MS0 run on LaMnAsO6 (space group #149), constrained to the LaMnSbO6 lattice finished: largest local spin magnetic moment μ_spin = 2.744 Bohr magnetons
WC run on CsOsF6 (space group R-3m) finished: largest local spin magnetic moment μ_spin = 1.955 Bohr magnetons
HLE17 run on TiWS2Te2 (space group #187) finished: largest local spin magnetic moment μ_spin = 0.204 Bohr magnetons
PBEsol0 run on Ni2GeO4 (space group Fd-3m), +1% biaxial strain in the (001) plane finished: largest local spin magnetic moment μ_spin = 1.726 Bohr magnetons, E_strained − E_unstrained = 2.039 meV/atom, mean in-plane stress σ∥ (positive = tensile) = 3.335 GPa [experimental value: unstrained Ni2GeO4 (spinel, Fd-3m): ordered moment = 2.2 μB (for Ni, neutron diffraction)]
HISS run on ordered Mo0.5W0.5F5 (space group #2) finished: largest local spin magnetic moment μ_spin = 0.687 Bohr magnetons
DFT (LDA) run on MoCdInF6 (space group #149) (remark: doubtful: it relaxed to a cell whose proportions differ from the given one's by over 8%) finished: largest local spin magnetic moment μ_spin = 2.381 Bohr magnetons
hybrid DFT (HSE06) run on VTl2F4 (space group I4/mmm), +0.8% biaxial strain in the (001) plane finished: largest local spin magnetic moment μ_spin = 2.425 Bohr magnetons, E_strained − E_unstrained = 0.671 meV/atom, mean in-plane stress σ∥ (positive = tensile) = 0.740 GPa
DFT (r2SCAN) run on NdSeF (space group Cmme), on the lattice of NdTeF finished: largest local spin magnetic moment μ_spin = 2.759 Bohr magnetons